DFT results

compound & space group & system & theory & remark & result \\
\hline
ZrTi$_{2}$Ni$_{9}$ & R$\bar{3}$m & - & r2SCAN meta-GGA & - & lattice constant a 5.124 Å; lattice constant c 18.80 Å; density 8.336 g/cm³; mean distance to the nearest neighbour 2.495 Å; shortest distance between two atoms 2.440 Å \\
SnHfSe$_{3}$ & P2$_{1}$/m & freestanding sheet, 2 ML & DFT-LDA & - & ionization potential 5.18 eV \\
AgSO$_{4}$ & P$\bar{1}$ & P$_{S}$, on 1 of 6 sublattice sites & HISS & - & density of states within about 0.4 eV of the Fermi level 0.245 states/eV per atom \\
In$_{3}$GaAl$_{2}$P$_{6}$ & Pm & Vac$_{P}^{0}$ (site 2 of 6), 24 atoms per supercell & RS-DDH & doubtful: a missing or small moment may come from starting with too little spin, or none & theoretical widest gap near the Fermi level 0.800 eV; theoretical gap between filled and empty levels 0.000 eV; net spin moment of the cell 0.000 μB; largest spin moment on one atom 0.000 μB \\
(10$\bar{1}$1)-oriented Pt$_{2}$Sn$_{5}$ surface & R$\bar{3}$m & slab thickness = 11.7 Å & HSE06 hybrid DFT & - & work function 4.25 eV \\
ZrPd7As2 & I4/mmm & - & r2SCAN meta-GGA & - & density of states within about 0.4 eV of the Fermi level 0.414 states/eV per atom \\
PbPo & Fm-3m & - & DFT (PBEsol) & - & theoretical band gap 0.26 eV \\
(110)-oriented HfPdCuGa surface & F$\bar{4}$3m & slab thickness = 8.8 Å & HSE06 hybrid DFT & - & density of states within about 0.2 eV of the Fermi level 0.419 states/eV per atom \\
Ti6Ga2C & P-62m & neutral C-on-Ga antisite, 27-atom cell, from the pure elements & DFT (PBEsol) & - & formation energy 1.30 eV \\
Fe$_{2}$AlB$_{2}$ & P4/mbm & Cd$_{Al}$, on 1 of 6 sublattice sites & HSE06 hybrid DFT & - & density of states within about 0.4 eV of the Fermi level 0.147 states/eV per atom; spin polarisation near the Fermi level -6.32 %; net spin moment of the cell 19.95 μB; largest spin moment on one atom 1.939 μB \\
Sn$_{3}$PtS$_{5}$Se$_{3}$ & Pm & Te$_{S}$ (site 1 of 5), on 1 of 10 sublattice sites & rVV10 & - & substitution energy 0.84 eV \\
Nb$_{2}$WMo$_{4}$ & R3m & Sn$_{Nb}$ (site 1 of 2), on 1 of 8 sublattice sites & r²SCAN+SOC & - & density of states within about 0.4 eV of the Fermi level 0.518 states/eV per atom \\